DFT results

PET-OMAD-S (machine-learned potential) gives an Y(Zr) center (site 1 of 2) in ZrCo3B2 [No. 166] (1 of 6 replaced) a substitution energy of 0.75 eV. TM gives Pt substituting for Au (site 1 of 2) in AuIn2 [P31m] (1 in 9) (remark: doubtful: it includes the strain energy of another functional's geometry) a substitution energy of -0.84 eV. DFT (r2SCAN) gives an In(Ga) center in CaRh2GaSi [No. 107] (1 of 5 replaced) a substitution energy of 0.88 eV. r2SCAN+SOC predicts that a Pt(Ir) center (site 2 of 2) in MoIr2 [No. 62] (1 of 16 replaced) has a substitution energy of 0.20 eV. SG4 predicts that a Na(Cu) center in 2H-ScCuO2 (1 of 8 replaced) has a substitution energy of -1.19 eV. SevenNet-l3i5 (machine-learned potential) gives a W(V) center (site 1 of 5) in V11Ru [No. 12] (1 of 22 replaced) a substitution energy of -0.23 eV. SevenNet-0 (machine-learned potential) predicts that a Mn(Nb) center in HfNb2Mo3 [No. 123] (1 of 8 replaced) has a substitution energy of 0.73 eV. r2SCAN+SOC gives Bi substituting for S (site 4 of 4) in TaWS4 [R3m] (1 in 16) (remark: doubtful: it includes the strain energy of another functional's geometry) a substitution energy of 2.31 eV. SevenNet-l3i5 (machine-learned potential) gives an Ag(Cd) center in ordered Cd0.5Zn0.5SiAs2 [No. 82] (1 of 5 replaced) a substitution energy of 0.70 eV. SevenNet-0 (machine-learned potential) gives a Se(I) center in Cs2CaCl2I2 [No. 139] (1 of 10 replaced) a substitution energy of 1.69 eV. DFT (r2SCAN) predicts that an Ag(Al) center in MnAl [No. 221] (1 of 16 replaced) has a substitution energy of 1.11 eV. r2SCAN+D3(BJ)-ATM gives Ga substituting for Ti in ScAgTiS4 [Imma] (1 in 4) a substitution energy of 3.44 eV. MACE-MPA-0 (machine-learned potential) gives Si substituting for B in GaAlBN3 [P21] (1 in 6) a substitution energy of -0.28 eV. AM05 predicts that a Hf(Zr) center (8-fold site) in Zr5Si3N [No. 193] (1 of 20 replaced) (remark: doubtful: it includes the strain energy of another functional's geometry) has a substitution energy of 0.06 eV. PET-OMat-S (machine-learned potential) gives a Ni(Co) center (14-fold site) in Hf2ZrCo3 [No. 123] (1 of 12 replaced) a substitution energy of -0.03 eV. DFT (r2SCAN) gives Zn substituting for Cu in SrYCuSe3 [Cmcm] (1 in 6) a substitution energy of 0.73 eV. DFT (r2SCAN) predicts that Zr substituting for Cu in 2H-CuAlO2 [P63/mmc] (1 in 8) has a substitution energy of 0.40 eV. GAM predicts that a Ca(V) center (5-fold site) in V2O5 [No. 2] (1 of 8 replaced) (remark: doubtful: it includes the strain energy of another functional's geometry) has a substitution energy of 4.53 eV. PET-OMAD-S (machine-learned potential) predicts that a Pd(Nb) center in D022 NbAl3 (1 of 9 replaced) has a substitution energy of 0.49 eV. hybrid DFT (HSE06) gives a Ge(Ga) center in Ti3GaCN [No. 164] (1 of 8 replaced) a substitution energy of -0.11 eV. hybrid DFT (HSE06) gives a Bi(Sn) center (site 1 of 3) in Ir5Sn7 [No. 107] (1 of 21 replaced) a substitution energy of 0.61 eV. DFT (r2SCAN) gives a Ga(Sn) center in Cd3SnSe4 [No. 121] (1 of 4 replaced) a substitution energy of -0.27 eV. PBEsol+D3(BJ) gives a Br(Se) center in ordered Mg0.5Zn0.5Se0.5Te0.5 [No. 160] (1 of 16 replaced) (remark: doubtful: it includes the strain energy of another functional's geometry) a substitution energy of 1.21 eV. DFT-PBEsol gives a P(Te) center (site 1 of 4) in ordered GeS0.25Te0.75 [No. 8] (1 of 12 replaced) a substitution energy of 0.62 eV. vdW-DF-cx predicts that a Hf(Ti) center (next to 3 C) in Ti5Al2C2N [No. 166] (1 of 20 replaced) (remark: doubtful: it includes the strain energy of another functional's geometry) has a substitution energy of 0.36 eV. MACE-MPA-0 (machine-learned potential) predicts that an O(N) center (next to 2 Ti and 4 Zr) in HfZr4TiN6 [No. 6] (1 of 12 replaced) has a substitution energy of -1.69 eV. SevenNet-0 (machine-learned potential) predicts that Sr substituting for Ca in 6R-CaSi2 [R-3m] (1 in 8) has a substitution energy of 0.09 eV. DFT-PBEsol predicts that an As(S) center (site 2 of 2) in Ag2ZnSnS3Te [No. 1] (1 of 15 replaced) has a substitution energy of 1.36 eV. MACE-MPA-0 (machine-learned potential) predicts that an Ag(In) center in CuIn2Bi2 [No. 15] (1 of 12 replaced) has a substitution energy of 0.14 eV. WC gives Ba substituting for La in LaLuO3 [Pnma] (1 in 8) (remark: doubtful: it includes the strain energy of another functional's geometry) a substitution energy of 3.33 eV. rev-vdW-DF2 predicts that N substituting for B in YRh4B4 [P42/nmc] (1 in 16) (remark: doubtful: it includes the strain energy of another functional's geometry) has a substitution energy of 1.25 eV. DFT-PBEsol gives a Pt(Pd) center in CaPdSi [No. 14] (1 of 8 replaced) a substitution energy of -0.52 eV.